Calculated properties

Calculations on polar orthorhombic (Pca21) HfO2 with Y on 6.25% of the cation sites and Ta on 6.25% of the cation sites ((001) film at -2% biaxial strain, one quasi-random Hf28Y2Ta2O64 cell, uniform polarization reversal through the tetragonal structure) with DFT (LDA) (remark: the same calculation in r2SCAN+rVV10 missed its lab check; real films switch at far lower fields) yield an intrinsic coercive field from max. dE/dP along the path, forward switching of 16.1 MV/cm and a theoretical intrinsic coercivity from the steepest slope of the polarization-reversal path, backward of 17.0 MV/cm.
Calculations on the isolated Rh adatom on Re(0001) at an A step (square microfacet) with transition-state theory on RPBE with r²SCAN+rVV10's prefactor (remark: the same calculation in r2SCAN+rVV10 missed its lab check on barriers) yield a per-path rate constant for interlayer hopping down the step at 25 °C of 0.50 s⁻¹, a per-path rate constant for interlayer hopping down the step at 100 °C of 190 s⁻¹, a per-path rate constant for interlayer hopping down the step at 250 °C of 170000 s⁻¹ and a per-path rate constant for interlayer hopping down the step at 400 °C of 7.2e+06 s⁻¹.
With r²SCAN-D4/SMD//B3LYP-D4, we obtain for HF-mediated Ga–N bond scission in the GaN model cluster GaCl2(H2O)-NH2 in water (3 additional explicit water molecules, 1 M etchant, pathway in which the metal first binds the incoming group) (remark: this method missed its lab check; the change with temperature is unreliable; the metal has fewer neighbors than in many solids, so may react far more easily than its film; the metal may hold too few waters; ωB97M-V's barriers on metals are below measured ones) a common logarithm of the transition-state theory (TST) rate per bond per second in 1 molar etchant at 80 °C of 6.0.
Calculations on a surface O atom (bonded to H and Zn, and to Zr of the adsorbate; donating an H bond to O; level with the adsorbate-free surface's top heavy atom; one of 2 alike) beside the adsorbed product of the step O-H* + ZrCl4 → O-ZrCl3* + HCl on hydroxylated wurtzite ZnO(10-10) with 3.0 terminal OH, 3.0 bridging OH and 3.0 H2O per nm² (adsorption density 0.75 nm⁻²) with r²SCAN+rVV10 (remark: the product may have lower forms) yield an O-H bond distance of 1.00 Å, an O-Zn bond distance of 1.97 Å, an O–Zr bond length to the adsorbate of 2.03 Å and a H···A contact length of the donated hydrogen bond (A = O) of 1.73 Å.
Calculations on a single Ge atom adsorbed on Ta(110) with r²SCAN+rVV10 yield a closest Ta separation at the diffusion saddle point (lowest-barrier hop) of 2.53 Å, a height above the topmost atom of the clean surface at the saddle point of the lowest-barrier hop of 1.91 Å, a net atomic charge from Bader analysis at the saddle of the easiest hop of -0.67 e and an adatom spin moment magnitude (Hirshfeld) at the lowest-barrier hopping saddle point of 0.00 μB.
With DFT (r2SCAN), we obtain for Mo3Al in Pm-3n (Cr3Si-type structure, in tension along [100], other stresses relaxed) (remark: past the first instability in r2SCAN) a length of the most stretched Mo–Mo bond at 20% tensile strain of 2.967 Å, a length of the most stretched Mo–Mo bond at 22.5% tensile strain of 3.029 Å, a length of the most stretched Mo–Mo bond at 25% tensile strain of 3.091 Å, a length of the most stretched Mo–Mo bond at 27.5% tensile strain of 3.153 Å, a length of the most stretched Mo–Mo bond at 30% tensile strain of 3.215 Å and a length of the most stretched Mo–Mo bond at 32.5% tensile strain of 3.276 Å.
With DFT (r2SCAN), we obtain for an O atom (bonded to 3 In; to 4 In without the defect; 2.58 Å from the defect) at an O vacancy holding one H (charge +1; as H on metal; the missing O was bonded to 2 In and 1 Zn; nearest metals Zn at 1.9 Å, In at 2.2 Å, In at 2.6 Å, Zn at 2.7 Å and In at 3.3 Å) in amorphous indium zinc oxide with an atomic In:Zn ratio of 5:1 (remark: not checked against measurements; a learned potential made the glass; includes a lasting rearrangement of the glass; without the cell's charged background, about 0.2 eV higher per unit of positive charge; with the core hole its sign may differ) an initial-state contribution to the O 1s binding energy shift from the average over O atoms in the defect-free film of -0.33 eV and an initial-state oxygen 1s core-electron binding energy minus that of the same atom without the defect of -0.30 eV.
With detailed balance with unit sticking on r²SCAN+rVV10//rev-vdW-DF2, we obtain for AlH2(dmap) adsorbed on Al/Cu-terminated η2-CuAl(001) (axes b < c < a) (dmap: 1-dimethylamino-2-propoxide) (remark: the same calculation in rev-vdW-DF2 missed its lab check on binding energies) a log10 of the desorption rate constant in s⁻¹ at 200 °C of -12.3, a log10 of the desorption rate constant in s⁻¹ at 300 °C of -6.9 and a log10 of the desorption rate constant in s⁻¹ at 400 °C of -3.1.
With DFT (r2SCAN), we obtain for Li interstitial in a-Ru70Ta30 (relaxed from the largest voids, site-averaged) (remark: a learned potential made the glass) a Bader charge of Li at the saddle point of the lowest-barrier hop of 0.80 e, a Bader volume of Li at the saddle point of the lowest-barrier hop of 2.6 Å3, a local magnetic moment of Li at the transition state of the lowest-barrier jump of 0 μB and a distance between Li and the closest neighboring atom at the saddle point of the lowest-barrier jump of 2.26 Å.
With DFT (r2SCAN), we obtain for a Zn atom (bonded to 4 O; 3.86 Å from the defect) at an O vacancy (charge 0; the missing O was bonded to 2 Ga and 1 Zn; nearest metals Ga at 1.5 Å, Ga at 1.6 Å, Zn at 2.3 Å, Zn at 3.3 Å and Ga at 3.6 Å) in amorphous gallium zinc oxide with an atomic Ga:Zn ratio of 1:1 (remark: not checked against measurements; a learned potential made the glass; with the core hole its sign may differ) an initial-state contribution to the Zn 1s binding energy shift from the average over Zn atoms in the defect-free film of 0.18 eV and an initial-state zinc 1s core-electron binding energy minus that of the same atom without the defect of 0.20 eV.
With RPBE, we obtain for P substituting for Al at the coincidence interface of NiAl(110) with N-terminated wurtzite AlN(000-1) (one solute atom per 0.93 nm², matched at 8:11 surface cells, rotated by 12.4°, AlN strained by 3.7% and -2.7%) (remark: not checked against measurements; an idealized interface, with no sites tried inside the AlN) a segregation energy at the most stable site, relative to a substitutional site in bulk NiAl (negative = favorable segregation) of -1.08 eV.
With PBEsol on r²SCAN geometries, we obtain for Sb interstitial in a-Mo2C (relaxed from the largest voids, site-averaged) (remark: not checked against measurements; a learned potential made the glass) an incorporation energy with respect to bulk Sb of 1.37 eV.
With rev-vdW-DF2, we obtain for the reaction ScCp2Cl* → Sc(cyclo[CCHCHCHCH])CpCl* + H* on Al/Sc-terminated Al3Sc(111) precovered with 3.4 CH3CH(CH2)CH3 per nm² (periodic surface cell of 2.03 square nanometres) (remark: this method missed its lab check on clean surfaces' barriers) an ETS − EIS, with the adsorbed reactant as initial state of 1.58 eV and an ETS − E(gas-phase reactant) of 1.06 eV.
Calculations on the reaction Nb-O + HF → Nb-F + H-O of one molecule with one Nb-O bond in Nb2O5 (amorphous) (at a typical Nb–O–Nb linkage of 163°, breaking bond 2 Å, target Nb bonded to 6 O, leaving O to 2 Nb) with transition-state theory on r²SCAN+rVV10 (remark: not checked against measurements; a learned potential made the glass; other bonds change too; may be several orders of magnitude too high; the search is unsure in glasses with a metal; the attacked bond doesn't fully break; no tunnelling or back reaction) yield a log₁₀ k_eff (effective rate per bond in s⁻¹, equilibrium with 1 bar gas, 25 °C) of -4.5.
With hybrid DFT (HSE06), we obtain for the vacancy-Sc pair (V_O–Sc_Hf) in monoclinic HfO2 (minimum-energy configuration at every charge state) (remark: not checked against measurements) a lowest principal value of the elastic dipole tensor for q = -1, EF = E_VBM (positive = expansive) of -4.0 eV, an intermediate principal value of the force dipole tensor (elastic dipole, positive for dilation of the crystal) in the -1 charge state, EF at the valence band top of -2.3 eV and a largest principal value of the elastic dipole tensor in charge state -1 with the Fermi level at the VBM (positive for lattice expansion) of 2.6 eV.
Calculations on the reaction HCl(g) → HCl(surface, split or whole) on β-Si3N4(10-10) with 4.5 NH2 and 4.5 NH per nm², after adsorbing 1.5 HCl per nm² (1.32 nm² cell) with rev-vdW-DF2//r²SCAN+rVV10 (remark: not checked against measurements) yield a mean energy change of the reaction on going from zero to this coverage of -1.36 eV and a mean reaction energy between 0.8 nm⁻² and this coverage of -1.26 eV.